First-principles data

r2SCAN+rVV10 gives monoclinic KGe2Te4 in Cm, No. 8 an average Bader volume per K atom of 23.2 Å^3, an average Bader volume per Ge atom of 22.1 Å^3 and an average Bader volume per Te atom of 45.6 Å^3.